First-principles data

[PET-MAD-S 1.6 (machine-learned potential)] Hf4S3Se3Te2 (space group No. 156), V_Hf^{×} defect (site 3 of 4), 36-atom cell, from the pure elements (remark: doubtful: it includes the strain energy of another functional's geometry): formation energy = 5.1 eV
[r2SCAN+D3(BJ)-ATM] In4Al3Sb7 (space group Imm2), neutral In vacancy (site 1 of 2), 28-atom cell, from the pure elements (remark: doubtful): formation energy = 3.0 eV
[DFT-PBEsol] Sr2LaNbN4 (space group No. 31), V_N^{×} defect (site 2 of 3), 32-atom cell, from the pure elements: formation energy = 3.3 eV
[DFT-r2SCAN] Zr6AuSn2 (space group No. 157), Au_Sn^{×} defect, 27-atom cell, from the pure elements: formation energy = 1.0 eV
[DFT-r2SCAN] Ti3VN4 (space group No. 65), Vac_V^{×} defect, 32-atom cell, from the pure elements: formation energy = 1.7 eV
[DFT-PBEsol] Mg3Y3PtCuZn (space group No. 143), Mg_i^{×} defect, 27-atom cell, from the pure elements: formation energy = 2.1 eV
[DFT (LDA)] PtNb2Se6 (space group No. 12), O_i^{×} defect, 27-atom cell, from the pure elements (remark: doubtful: it includes the strain energy of another functional's geometry): formation energy = -1.3 eV
[N12] PtNi2Si3 (space group No. 160), Si_Pt^{×} defect, 24-atom cell, from the pure elements (remark: doubtful: it includes the strain energy of another functional's geometry): formation energy = 0.3 eV
[PET-OMat-S (machine-learned potential)] MgPb3Sn2Te6 (space group No. 2), V_Te^{×} defect (next to 2 Mg, 3 Pb and 1 Sn), 36-atom cell, from the pure elements: formation energy = 2.0 eV
[SevenNet-l3i5 (machine-learned potential)] Sr2IrNi (space group No. 160), V_Sr^{×} defect (site 2 of 2), 28-atom cell, from the pure elements: formation energy = 2.2 eV
[r2SCAN+SOC] TiPt9Pd2 (space group No. 123), Ti_Pt^{×} defect (site 1 of 4), 24-atom cell, from the pure elements (remark: doubtful: it includes the strain energy of another functional's geometry): formation energy = -1.0 eV
[DFT (LDA)] Ag3Sn (space group No. 194), Sn_Ag^{×} defect, 24-atom cell, Sn-rich (remark: doubtful: it includes the strain energy of another functional's geometry): formation energy = 0.3 eV
[DFT-PBEsol] SrAg2GaSn (space group No. 44), Ga_i^{×} defect, 25-atom cell, from the pure elements: formation energy = 1.0 eV
[optB88-vdW] Pd3NiSn6 (space group No. 14), Sn_i^{×} defect, 40-atom cell, from the pure elements (remark: doubtful: it includes the strain energy of another functional's geometry): formation energy = 2.1 eV
[DFT-PBEsol] Al5PSb4 (space group No. 44), Sb_Al^{×} defect (next to 2 P and 2 Sb), 70-atom cell, from the pure elements: formation energy = 1.2 eV
[BEEF-vdW] V6RhCo (space group No. 200), Co_V^{×} defect, 32-atom cell, from the pure elements (remark: doubtful: it includes the strain energy of another functional's geometry): formation energy = 0.4 eV